Computed values

Calculations on an ordered monolayer of the sulfonic acid C8H18O3S (R-SO3H → RSO3* + H*, R = octyl, H* on a surface anion) on bare monoclinic HfO2(-111) with r2SCAN+rVV10 on rev-vdW-DF2 geometries (remark: this kind of calculation missed its lab check) yield a more stable of the coverages 2.29 and 4.58 by energy per molecule of 2.29 molecules/nm². With optB88-vdW on rev-vdW-DF2 geometries, we obtain for an ordered monolayer of the phosphonic acid C6H6F9O3P (R-PO(OH)2 → RPO3H* + ½ H2, R = 1H,1H,2H,2H-perfluorohexyl) on pristine Cu(111) (remark: this kind of calculation missed its lab check) a grafting density σ with minimum energy per molecule (σ = 2.6, 3.04 or 3.64) of 3.64 molecules/nm².